formula & space group & case & method & result \\
\hline
Ir-Cu-Mg-Zn compound Ir$_{6}$Cu$_{3}$MgZn$_{2}$ & #35 & - & vdW-DF-cx & N(E) within ~0.4 eV of E$_{F}$ 0.728 states/eV per atom \\
La$_{3}$Y$_{3}$Zn$_{3}$AlSn$_{2}$ & #44 & on the lattice of La3Y3Zn3AlGa2 & DFT (PBEsol) & N(E) within ~0.4 eV of E$_{F}$ 0.615 states/eV per atom \\
InGaO$_{2}$ (indium gallium oxide) & #166 & - & DFT-LDA & N(E) within ~0.4 eV of E$_{F}$ 0.044 states/eV per atom \\
TaNiGe (tantalum nickel germanide) & #62 & - & DFT (PBEsol) & N(E) within ~0.4 eV of E$_{F}$ 0.546 states/eV per atom \\
SrMgAg2Si2 & C2/m & - & HISS & N(E) within ~0.4 eV of E$_{F}$ 0.323 states/eV per atom \\
Cu3Au-type HfPt$_{3}$ & - & - & rSCAN & N(E) within ~0.4 eV of E$_{F}$ 0.102 states/eV per atom \\
Ba-Cu-Ag compound Ba$_{2}$Cu$_{3}$Ag & #8 & - & optB88-vdW & N(E) within ~0.4 eV of E$_{F}$ 0.436 states/eV per atom \\
Fe$_{4}$Al$_{3}$GaGe$_{4}$ (iron aluminum gallium germanide) & #107 & - & AM05 & N(E) within ~0.4 eV of E$_{F}$ 0.654 states/eV per atom \\
AgIn$_{2}$NiBiSb & #5 & - & r2SCAN+rVV10 & N(E) within ~0.4 eV of E$_{F}$ 0.438 states/eV per atom; energy of mixing ΔE$_{mix}$ (reference states: AgIn$_{2}$NiBi$_{2}$ and AgIn$_{2}$NiSb$_{2}$, both in space group F222) -3.191 meV per atom \\
HfTa$_{2}$W$_{3}$C$_{6}$ (hafnium tantalum tungsten carbide) & #99 & on the lattice of HfTa2Nb3C6 & HSE06 hybrid DFT & N(E) within ~0.4 eV of E$_{F}$ 0.343 states/eV per atom \\
TaWV$_{2}$S$_{8}$ (tantalum tungsten vanadium sulfide) & #25 & +2.4% biaxial strain in the (010) plane & DFT-LDA & N(E) within ~0.4 eV of E$_{F}$ 0.597 states/eV per atom; spin polarization P close to the Fermi level -2.63 %; maximum atom-resolved spin moment 0.573 μB \\
perovskite Ni$_{3}$MgC & - & - & DFT (PBEsol) & N(E) within ~0.4 eV of E$_{F}$ 0.724 states/eV per atom; largest normal-mode wavenumber at the simulation cell's Brillouin-zone center 702.8 cm^-1 \\